Calculated properties

TiSi₂(C54)(001), rearranged from the bare surface, at 5.1 adsorbed O per nm², 1.57 nm² cell by r2SCAN+rVV10 (remark: a rebuilt layer, which a real surface needn't reach; from a provisional projection) → mean O–Si bond ICOHP for added O coordinated by 1 Si and 1 Ti atoms -9.53 eV, mean O-Si bond order ICOBI for added O bonded to 1 Si and 1 Ti 0.83, mean oxygen–titanium ICOHP for newly added oxygen bonded to 1 silicon and 1 titanium -5.01 eV, ICOBI O–Ti bond order averaged over added O with 1 Si and 1 Ti neighbors 0.80